Calculated properties

r²SCAN gives Au3Y4Zn(110) surface in P4/mmm, no. 123 (10.1 Å slab) a work function of 3.42 eV. MS1 gives the (110) surface of Mg2RhAu in Fm-3m (4.5 Å film) a work function of 3.87 eV. r²SCAN gives the (101) surface of Ta2Ru in P4/mmm (12.1 Å film) a work function of 4.23 eV. r²SCAN predicts that AgAl3(110) surface in P4/nmm, no. 129 (4.1 Å slab) has a work function of 4.48 eV. GGA-PBEsol gives the (101) surface plane of silver(II) fluoride (AgF2) in I4/mcm, no. 140 (3.7 Å slab) a work function of 6.78 eV. GGA-PBEsol gives the (110) surface of SrZrPd2 in P4/mmm (7.2 Å film) a work function of 3.04 eV. r²SCAN gives a (010) slab of PdTi (slab thickness of about 11 Å, indexed in the ordered cell, Pd atoms nearest the surface replaced with Au) a work function of 4.63 eV. HSE gives Cu5Pt4(100) surface in I4/mmm, no. 139 (7.9 Å slab) a work function of 4.79 eV. DFT-LDA gives the (001) surface of Zr2Nb2C3 in C2/m (10.7 Å film) a work function of 3.27 eV. DFT-LDA predicts that Cu2In5Sr(001) surface in C2/m, no. 12 (8.1 Å slab) has a work function of 4.18 eV. MS0 gives a (001) film of Sr3Rh4Zn2 (about 8 Å thick (on the ordered crystal's own axes)) a work function of 2.79 eV. GGA-PBEsol predicts that Au2GaSn2(010) surface in Cmc2_1, no. 36 (6.5 Å slab) (remark: doubtful: the k-mesh, or the interpolation on it, may be too coarse) has a work function of 4.13 eV. GGA-PBEsol predicts that BiTeY2(11-20) surface in R-3m, no. 166 (10.9 Å slab) has a work function of 3.33 eV. r²SCAN gives Pd3TiZn2(110) surface in P4/mmm, no. 123 (8.1 Å slab) a work function of 4.36 eV. r2SCAN+SOC gives CHfZr(11-20) surface in P3m1, no. 156 (4.9 Å slab) a work function of 3.21 eV. HSE predicts that InNiY2(110) surface in P4/mmm, no. 123 (4.8 Å slab) has a work function of 3.10 eV. GGA-PBEsol predicts that HfNbSn(001) surface in I4/mmm, no. 139 (22.7 Å slab) has a work function of 3.85 eV. r²SCAN gives C4Ta2WZr(11-20) surface in R3m, no. 160 (6.3 Å slab) a work function of 3.85 eV. HSE06+D3(BJ) gives a neutral Pt-site vacancy (next to 4 Se and 2 Te) in a sheet of Pt2Se3Te (24-atom simulation cell) (remark: doubtful) a work function of 5.51 eV. GAM gives a substitutional Bi impurity at the Sn site in a sheet of S4SnZr (substituted fraction x = 1/6) a work function of 6.62 eV. r²SCAN predicts that Hf2InRh2(100) surface in P4/mbm, no. 127 (11.3 Å slab) has a work function of 3.73 eV. r2SCAN+rVV10 gives an ultrathin sheet of CoSTe in P3m1, no. 156 (N = 2 layers) (remark: doubtful) a work function of 4.63 eV. r2SCAN+SOC predicts that C3Mo2Ta2(001) surface in C2/m, no. 12 (5.2 Å slab) has a work function of 3.98 eV. HSE gives the (010) surface of HfTa2MoC4 in C2/m (6.3 Å film) a work function of 3.99 eV.